one carbon atom introduced into the amorphous Ti₄₂Si₈N₅₀ structure, in one cell, at the most stable site, with nearby atoms Si 1.92, Si 1.96, Ti 2.25, Ti 2.25, Ti 2.32, Ti 2.36 Å away, without zero-point energy / r²SCAN (remark: not checked against measurements; a most stable site has a host atom moved to another place, and a lower one may have been missed; a learned potential made the glass) / solution energy per atom at the lowest-energy site, referenced to diamond: -0.36 eV
an extra B atom in amorphous Ti42Si8N50, in one cell, at the most stable site, with nearby atoms N 1.50, N 1.50, Si 2.10, Ti 2.40, Ti 2.81, Ti 2.96, Ti 2.97 Å away, without zero-point energy / PBEsol on rescaled r2SCAN geometries (remark: not checked against measurements; the glass itself settled at a site, which makes this unsure; a cell of the glass isn't fully settled; a learned potential made the glass) / solution energy per solute atom at the energetically preferred site, with respect to α-rhombohedral boron: -1.19 eV
one oxygen atom introduced into the amorphous Ti₄₂C₁₇N₄₁ structure, single-cell value, strongest binding site, Ti neighbor distances 1.87/1.99/2.01/2.25 Å, w/o ZPE / RPBE on rescaled r2SCAN geometries (remark: not checked against measurements; a learned potential made the glass) / dissolution energy per atom from gaseous triplet O₂ at the most stable site: -3.10 eV
one helium atom introduced into the amorphous Ta₃₆Si₁₄N₅₀ structure, averaged over cells, excluding ZPE / PBEsol on rescaled r2SCAN geometries (remark: not checked against measurements; a cell of the glass isn't fully settled; the glass itself settled at a site, which makes this unsure; a most stable site has a host atom moved to another place, and a lower one may have been missed; a learned potential made the glass) / Es at the lowest-energy site per atom, relative to gas-phase He: 0.64 eV
one oxygen atom introduced into the amorphous Ti₆₀Ni₄₀ structure, single model cell, deepest site, distances to Ti of 2.05, 2.07, 2.08, 2.08, 2.20, 2.22 Å, excluding zero-point vibrations / r²SCAN (remark: not checked against measurements; a learned potential made the glass) / dissolution energy per atom from gaseous triplet O₂ at the most stable site: -5.84 eV
one boron atom introduced into the amorphous Ta₄N₅ structure, in one cell, at the most stable site, with nearby atoms N 1.46, Ta 2.15, Ta 2.22, Ta 2.29, Ta 2.30 Å away, without zero-point energy / PBEsol on rescaled r2SCAN geometries (remark: not checked against measurements; a learned potential made the glass) / solution energy per solute atom at the energetically preferred site, with respect to α-rhombohedral boron: -0.71 eV
one carbon atom introduced into the amorphous Ta₅₀C₂₅N₂₅ structure, single model cell, deepest site, distances to Ta of 2.21, 2.22, 2.30, 2.30, 2.31, 2.35 Å, excluding zero-point vibrations / RPBE on rescaled r2SCAN geometries (remark: not checked against measurements; a learned potential made the glass) / solution energy per atom at the lowest-energy site, referenced to diamond: -0.37 eV
one oxygen atom introduced into the amorphous WN structure, averaged over cells, excluding ZPE / PBEsol on rescaled r2SCAN geometries (remark: not checked against measurements; a most stable site has a host atom moved to another place, and a lower one may have been missed; the glass itself settled at a site, which makes this unsure; a learned potential made the glass) / dissolution energy per atom from gaseous triplet O₂ at the most stable site: -2.77 eV
one oxygen atom introduced into the amorphous Ta₃₉Al₁₄N₄₇ structure, in one cell, at the most stable site, with nearby atoms Al 1.74, Ta 2.12, Ta 2.16 Å away, without zero-point energy / PBEsol on rescaled r2SCAN geometries (remark: not checked against measurements; a most stable site has a host atom moved to another place, and a lower one may have been missed; a learned potential made the glass) / dissolution energy per atom from gaseous triplet O₂ at the most stable site: -4.38 eV
one helium atom introduced into the amorphous Ti₃₇Al₂₇C₃₆ structure, in one cell, at the most stable site, with nearby atoms Al 1.98, C 2.38, Ti 3.09 Å away, without zero-point energy / RPBE on rescaled r2SCAN geometries (remark: not checked against measurements; a learned potential made the glass) / Es at the lowest-energy site per atom, relative to gas-phase He: 1.40 eV
one hydrogen atom introduced into the amorphous W₂C structure, one simulated sample, most stable site, local environment of W at 1.88, 1.93 and 2.00 Å, neglecting zero-point motion / RPBE on rescaled r2SCAN geometries (remark: not checked against measurements; a learned potential made the glass) / incorporation energy per atom at the most stable site (H₂ gas reference): 0.16 eV
one oxygen atom introduced into the amorphous W₅₀Si₂₀N₃₀ structure, single-cell value, strongest binding site, W neighbor distances 2.04/2.05/2.07/2.18 Å, w/o ZPE / PBEsol on rescaled r2SCAN geometries (remark: not checked against measurements; a learned potential made the glass) / dissolution energy per atom from gaseous triplet O₂ at the most stable site: -3.64 eV
one chlorine atom introduced into the amorphous W₂C structure, averaged over cells, excluding ZPE / PBEsol on rescaled r2SCAN geometries (remark: not checked against measurements; a most stable site has a host atom moved to another place, and a lower one may have been missed; a site's energy may be too low, if the glass itself settled; a learned potential made the glass) / incorporation energy per atom at the most stable site (Cl₂ gas reference): 1.48 eV
an extra Cl atom in amorphous W4N, mean over cells, without zero-point energy / RPBE on rescaled r2SCAN geometries (remark: not checked against measurements; a most stable site has a host atom moved to another place, and a lower one may have been missed; a learned potential made the glass) / incorporation energy per atom at the most stable site (Cl₂ gas reference): 1.24 eV
an extra O atom in amorphous Ni60Nb40, in one cell, at the most stable site, with nearby atoms Ni 2.03, Nb 2.07, Nb 2.14, Nb 2.15, Nb 2.15 Å away, without zero-point energy / r²SCAN (remark: not checked against measurements; a learned potential made the glass) / dissolution energy per atom from gaseous triplet O₂ at the most stable site: -3.35 eV
one carbon atom introduced into the amorphous WN structure, single cell, most stable site, neighbours W 2.01, 2.01, 2.22, 2.22, 2.31 Å, no ZPE / PBEsol on rescaled r2SCAN geometries (remark: not checked against measurements; a most stable site has a host atom moved to another place, and a lower one may have been missed; a learned potential made the glass) / solution energy per atom at the lowest-energy site, referenced to diamond: 0.33 eV
one sulfur atom introduced into the amorphous Ta₂N structure, in one cell, at the most stable site, with nearby atoms Ta 2.38, Ta 2.39, Ta 2.41, Ta 2.47, Ta 2.53, Ta 2.62, Ta 2.93 Å away, without zero-point energy / RPBE on rescaled r2SCAN geometries (remark: not checked against measurements; a most stable site has a host atom moved to another place, and a lower one may have been missed; a learned potential made the glass) / dissolution energy per atom from gaseous triplet S₂ at the most stable site: -1.88 eV
one boron atom introduced into the amorphous Ta₂N structure, in one cell, at the most stable site, with nearby atoms Ta 2.30, Ta 2.40, Ta 2.43, Ta 2.43, Ta 2.46, Ta 2.47, Ta 2.48, Ta 2.83 Å away, without zero-point energy / r²SCAN (remark: not checked against measurements; a most stable site has a host atom moved to another place, and a lower one may have been missed; a learned potential made the glass) / solution energy per solute atom at the energetically preferred site, with respect to α-rhombohedral boron: -1.28 eV
one chlorine atom introduced into the amorphous Ti₃₇Al₂₇C₃₆ structure, averaged over cells, excluding ZPE / PBEsol on rescaled r2SCAN geometries (remark: not checked against measurements; a site's energy may be too low, if the glass itself settled; a most stable site has a host atom moved to another place, and a lower one may have been missed; the glass itself settled at a site, which makes this unsure; a learned potential made the glass) / incorporation energy per atom at the most stable site (Cl₂ gas reference): -0.93 eV
an extra N atom in amorphous Ta75Si25, in one cell, at the most stable site, with nearby atoms Ta 2.11, Ta 2.14, Ta 2.15, Ta 2.18, Ta 2.22, Ta 2.32 Å away, without zero-point energy / PBEsol on rescaled r2SCAN geometries (remark: not checked against measurements; a learned potential made the glass) / incorporation energy per atom at the most stable site (N₂ gas reference): -3.23 eV